Calculated properties

The point defect Ge_C (site 2 of 6) in trigonal Ta3TiV2C6 (space group P3m1, no. 156) (sublattice concentration 1/24) was studied in r2SCAN+rVV10 (remark: doubtful: the cells may differ in a second way, such as a distortion that only some of them made, so their differences needn't come from the stated change), where its substitution energy equals 4.26 eV.
Within PBEsol, the (010) surface of Ca2Mg3Au2Ga (space group Cm) (6.5 Å film) is found to have a specific surface energy of 0.93 J/m².
Within r2SCAN+SOC, the (100) surface plane of monoclinic Pd8AgZn2 (space group C2/m, no. 12) (6.5 Å thick film) (remark: doubtful: the average over energy may be far from the value at the Fermi level itself, and can even change the other way) is found to have a DOS within ~0.2 eV of EF of 0.810 states/eV per atom.
The point defect Re_Mo in triclinic V3W3Mo (space group P-1, no. 2) (sublattice concentration 1/4) was studied in HSE06 (remark: doubtful: it includes the strain energy of another functional's geometry), where its substitution energy equals -0.88 eV.
The point defect V_Ir⁰ (site 3 of 3) in tetragonal Ca2Ir4ZnGe3 (space group P-4m2, no. 115) (supercell size: 30 atoms, reference: pure elements) was studied in PBEsol, where its formation energy E_f equals 0.77 eV.
Within MACE-MPA-0 (machine-learned potential), the (11-20) surface plane of trigonal SrLaCu2Sb2 (space group P-3m1, no. 164) (8.8 Å thick film) is found to have a specific surface energy of 0.80 J/m².
The point defect Au_Pb (site 1 of 4) in monoclinic Pb4Sn3S6Se (space group Cm, no. 8) (sublattice concentration 1/12) was studied in HSE06 (remark: doubtful), where its substitution energy equals 1.74 eV.
Within r2SCAN+D3(BJ), a 2D sheet of trigonal TeAsCl (space group P3m1, no. 156) (2L) is found to have an average nearest-neighbor distance ⟨dNN⟩ of 2.738 Å, a vertical height h between the lowest and highest atoms of 9.462 Å and an average spacing between adjacent layers of 6.316 Å.
monoclinic WTiSiGe3 (space group C2, no. 5) was studied in LDA, where its calculated Eg equals 0.00 eV.
The point defect Mg_Cu in monoclinic Cu2ZnSiSe3Te (space group Cm, no. 8) (sublattice concentration 1/8) was studied in HSE06 (remark: doubtful: it includes the strain energy of another functional's geometry), where its substitution energy equals -0.16 eV.
The point defect Si_Ga (site 3 of 3) in orthorhombic Sr2Ir3AgGa4 (space group C222, no. 21) (sublattice concentration 1/12) was studied in r²SCAN, where its substitution energy equals -0.42 eV.
orthorhombic YWN2 (space group Pnma, no. 62) was studied in HSE06, where its calculated gap between the highest occupied and lowest unoccupied levels equals 0.000 eV.